HSE06 run on 4H-silicon carbide, Ga–Ti complex (GaSi–TiSi), 4H polytype, charge 0, spin 1/2, on the hexagonal site of Si and the quasi-cubic site of Si, about Cs symmetry, nucleus: Si with 4 C at 1.85 to 1.90 Å, 1.85 Å from the atom with the most spin, mean of 2 alike (remark: probably depends on the cell's size; the isotropic part lacks core polarization) finished: eigenvalue of A(²⁹Si) closest to zero = 13.3 MHz, median-magnitude eigenvalue of A(²⁹Si) = 13.7 MHz, silicon-29 hyperfine interaction along the principal axis of strongest coupling = 14.1 MHz
HSE06 run on diamond cubic silicon, Au–Mn complex (Au_Si–Mn_i), charge +1, spin 3/2, about C3v symmetry, nucleus: Si with 4 Si at 2.34 to 2.35 Å, 4.84 Å from the atom with the most spin, mean of 3 alike (remark: may be spin-contaminated; sensitive to the k-mesh; the isotropic part lacks core polarization) finished: eigenvalue of A(²⁹Si) closest to zero = -5.89 MHz, median-magnitude eigenvalue of A(²⁹Si) = -5.94 MHz, silicon-29 hyperfine interaction along the principal axis of strongest coupling = -6.89 MHz